crystal, system, functional, remark, dissociation energy at 0 K [eV]
gas-phase dissociation SeH(OEt) → SeH + OEt, -, B2GP-PLYP-D3(BJ)//ωB97X-D3(BJ), not checked against measurements; a structure keeps a stray imaginary mode, 2.13
splitting of a free CFI2 molecule into neutral CFI and I fragments, -, PBE0-D3(BJ)//ωB97X-D3(BJ), not checked against measurements, 1.68
gas-phase dissociation HNMe2 → CH2NHMe + H, parent molecule: dimethylamine, B2GP-PLYP-D3(BJ)//ωB97X-D3(BJ), not checked against measurements, 3.80
splitting of a free MoCl2Br3 molecule into neutral MoCl2Br2 and Br fragments, -, B2GP-PLYP-D3(BJ)//ωB97X-D3(BJ), not checked against measurements, 1.51
splitting of a free VOBr molecule into neutral VBr and O fragments, -, B2GP-PLYP-D3(BJ)//ωB97X-D3(BJ), not checked against measurements, 6.69
splitting of a free FSO3H molecule into neutral HOSFO and O fragments, parent molecule: fluorosulfonic acid, CCSD(T)//ωB97X-D3(BJ), not checked against measurements, 4.32
reaction Ta(SiCl3)Cl4(g) → TaCl4(g) + SiCl3(g), -, ωB97M-V//ωB97X-D3(BJ), not checked against measurements, 1.92
the gas-phase dissociation SeOF4 → SeOF3 + F, -, B2GP-PLYP-D3(BJ)//ωB97X-D3(BJ), not checked against measurements, 3.00
gas-phase dissociation GeCl3(Me-amd) → GeCl3 + Me-amd, "Me-amd: N,N'-dimethylacetamidinato", r2SCAN-D4//ωB97X-D3(BJ), not checked against measurements, 3.05
splitting of a free ZrOCl molecule into neutral ZrO and Cl fragments, -, B2GP-PLYP-D3(BJ)//ωB97X-D3(BJ), not checked against measurements; a ground state's spin is unsure, 4.85
the gas-phase dissociation MoF4Cl → MoF3Cl + F, -, ωB97M-V//ωB97X-D3(BJ), not checked against measurements, 3.79
gas-phase dissociation InMe(NH2)2 → In(NH2)2 + CH3, -, PBE0-D3(BJ)//ωB97X-D3(BJ), not checked against measurements, 2.62